Calculated properties

We ran transition-state theory on r²SCAN+rVV10 (no better than guessing on published processes) on the initial uptake of TaCl5 after the inhibitor aniline (100 Pa; a layer with a one-molecule gap in each cell wherever it stays) on bare Mo(110) versus amorphous SiO2 with 4.1 OH per nm² (precursor at 10 Pa) (remark: this method missed its lab check on sticking probabilities; first steps on ideal surfaces, not a film's selectivity; one patch of a glass that a learned potential made; the slab has a lower form; this approach missed its lab check on selectivity; uptake on Mo(110) may be too high) and found that its log10[uptake rate on Mo(110) / uptake rate on SiO2] at 250 °C is 0.0, its log10[uptake rate on Mo(110) / uptake rate on SiO2] at 400 °C is 0.2 and its log10[uptake rate on Mo(110) / uptake rate on SiO2] at 550 °C is 0.4.